First-principles data

crystal, symmetry, functional, remark, ΔE_mix vs. P4̄m2 Zn₂STe and P4̄m2 Zn₂SSe [meV atom⁻¹]
Zn₆S₃Te₂Se, "C2, #5", revTPSS, doubtful: it includes the strain energy of another functional's geometry, 2.799